First-principles data

| compound | space group | system | theory | lowest zone-center optical phonon frequency (negative if imaginary) [1/cm] |
|---|---|---|---|---|
| MgSnN2 | P3m1 | - | MACE-MPA-0+D3(BJ) (machine-learned potential) | 115.5 |
| SnZrNb2O8 | Pmm2, #25 | - | SevenNet-0 (machine-learned potential) | -114.9 |
| Heusler TiFe2Sn | Fm-3m, #225 | -1.5% biaxial (001) strain at constant perpendicular cell length | DFT (PBEsol) | 239.9 |
| HfSSe | P3m1, #156 | +2% isotropic strain within the (0001) plane | PET-OMAD-S+D3(BJ) (machine-learned potential) | 112.9 |
| Ni2In2Bi | P3m1, #156 | - | PET-OMat-S (machine-learned potential) | 33.53 |
| 2H-WSSe | - | +1% isotropic strain within the (0001) plane | PET-OMat-S+D3(BJ) (machine-learned potential) | 23.53 |
| Ge2SSe | - | sheet, +4.8% biaxial strain in its plane | WC | 70.25 |
| Li3AgB4C4 | P2/m, #10 | - | PET-MAD-S 1.6 (machine-learned potential) | -41.86 |
| IrNi3Ge2Si2 | Pm, #6 | - | PET-OMat-S (machine-learned potential) | 101.5 |
| MgAl2 | Fd-3m | +1.5% biaxial strain in the (001) plane | MACE-MPA-0 (machine-learned potential) | 104.1 |
| Pb2SeTe | R-3m, #166 | +0.5% isotropic strain within the (0001) plane | DFT (PBE) | 12.96 |
| YAl3O6 | R3, #146 | - | MACE-MPA-0 (machine-learned potential) | 160.3 |
| GaBiO3 | R-3c, #167 | - | MACE-MPA-0 (machine-learned potential) | -140.6 |
| LaLuO3 | P3m1, #156 | - | DFT (PBEsol) | 99.61 |
| CsMgBr3 | P63/mmc | - | DFT (PBEsol) | 28.95 |
| half-Heusler LuPtBi | - | - | DFT (PBE) | 111.9 |